r2SCAN+rVV10 predicts that monoclinic (P21/c) Hf0.5Zr0.5O2 with La on 6.25% of the cation sites and Cl on 3.12% of the anion sites (stress-free, one quasi-random Hf15Zr15La2O62Cl2 cell) has a mean qB(La) of 2.15 e, a mean qB(Hf) of 2.71 e, a mean qB(Zr) of 2.67 e, a mean qB(O) of -1.35 e and a mean qB(Cl) of -0.71 e.
r2SCAN+rVV10 gives O-deficient, La-doped monoclinic HfO2 (P21/c), 6.25% of cation sites holding La and 1.56% of O sites empty for charge neutrality (clamped to the polar phase's (111) plane at +3% biaxial strain, in its own lowest orientation, one quasi-random Hf30La2O63 cell) a mean qB(La) of 2.13 e, a mean qB(Hf) of 2.72 e and a mean qB(O) of -1.36 e.
r2SCAN+rVV10 gives polar orthorhombic (Pca21) HfO2 with La on 6.25% of the cation sites and P on 6.25% of the cation sites (stress-free, one quasi-random Hf28La2P2O64 cell) (remark: the polar phase is strongly distorted) a mean qB(La) of 2.16 e, a mean qB(Hf) of 2.73 e, a mean qB(P) of 3.86 e and a mean qB(O) of -1.38 e.
r2SCAN+rVV10 predicts that polar orthorhombic (Pca21) ZrO2 with La on 6.25% of the cation sites and compensating vacancies on 1.56% of the O sites (clamped to the polar phase's (001) plane at +2% biaxial strain, in its own lowest orientation, one quasi-random Zr30La2O63 cell) has a mean qB(La) of 2.15 e, a mean qB(Zr) of 2.68 e and a mean qB(O) of -1.35 e.
r2SCAN+rVV10 gives tetragonal Hf0.5Zr0.5O2:La,P (P42/nmc, 9.38% La and 9.38% P relative to all cations) (stress-free, one quasi-random Hf13Zr13La3P3O64 cell) (remark: the tetragonal cell is distorted, and is tetragonal only on average) a mean qB(La) of 2.17 e, a mean qB(Hf) of 2.73 e, a mean qB(Zr) of 2.69 e, a mean qB(P) of 3.87 e and a mean qB(O) of -1.38 e.